PbZn₃CdO₆ in R3m, no. 160 / SevenNet-l3i5 (machine-learned potential) / bulk modulus B_0 120 GPa
Ta₂BaK₂O₇ in I4/mmm, no. 139 / DFT (LDA) (remark: without LO-TO splitting) / ω_max(Γ) 819 cm-1
VLuO₃ perovskite / hybrid DFT (HSE06) / magnetic moment per atom 0.40 μB/atom
Ga₂PdF₈ in C2/m, no. 12 / DFT (LDA) / theoretical E_g^dir 0.356 eV
In₃SrBa₂Ge₃H₃ in R3, no. 146, on the lattice of Ba2SrIn3Sn3H3 / DFT (r2SCAN) / absorption edge at α = 10 μm⁻¹ 1.046 eV / R at 589 nm 47.88 % / refractive index at 589 nm 4.435 / k at 589 nm 2.120 / refractive index at 193 nm 0.752 / k at 193 nm 1.590
RuAg in Pm-3m / DFT (r2SCAN) / electronic DOS in a window of about ±0.2 eV centered on the Fermi energy 1.518 states/eV per atom / average band velocity magnitude at E_F 3.623 10⁵ m/s
IrNiBaSi₂ in I4̄m2, no. 119 / PET-OMat-S (machine-learned potential) / ΔH_f -0.62 eV per atom
SnTi₂Ca₂O₈ in C2/m, no. 12, +1.5% uniaxial strain along [001] / DFT (r2SCAN) / m_h* (harmonic average over directions) 2.583 mₑ / ΔE vs. the undeformed cell 1.768 meV atom⁻¹ / uniaxial stress σ (positive in tension) 2.950 GPa